In₅P₂As₂Sb (R3m)
functional: PET-MAD-S 1.6 (machine-learned potential)
volume per atom: 28.5 Å^3/atom

BaCdOSe (P6₃mc)
functional: GGA-PBEsol
volume per atom: 24.6 Å^3/atom

BClBrI (P2₁/m)
functional: PET-MAD-S 1.6+D3(BJ) (machine-learned potential)
lowest zone-center optical phonon frequency (negative if imaginary): 17.22 1/cm

MgTiAuZn (F4̄3m)
functional: DFT-LDA
remark: without LO-TO splitting
highest-frequency Γ mode without LO–TO splitting: 295 1/cm

CSi₃ (Cm)
functional: r²SCAN
remark: without LO-TO splitting
highest-frequency Γ mode without LO–TO splitting: 738 1/cm

Ag₂BiGaTe₄ (I4̄)
functional: DFT-LDA
volume per atom: 32.3 Å^3/atom

ZrVNb2N4 (Pmm2)
functional: MACE-MPA-0 (machine-learned potential)
incompressibility: 257 GPa

ordered Ga₀.₂₅Al₀.₇₅N (C2/m)
functional: HSE06+BSE
589 nm refractive index with excitonic contributions included: 2.404

ScCu₄Al (F4̄3m)
functional: HSE12s
remark: without LO-TO splitting
highest-frequency Γ mode without LO–TO splitting: 316 1/cm

NdHI2 (P63/mmc), +1.5% shear strain between [11-20] and [0001]
functional: HSE06+D3(BJ)
remark: doubtful: the run may have ended in a false, metastable or unconverged electronic or spin state
calculated band gap: 2.78 eV

MgNbCu₄ (F4̄3m)
functional: GGA-PBEsol
lowest zone-center optical phonon frequency (negative if imaginary): 97.72 1/cm

ScAg₃As₂O₈ (C2/m), at p = 2 GPa
functional: GGA-PBEsol
remark: without LO-TO splitting
highest-frequency Γ mode without LO–TO splitting: 827 1/cm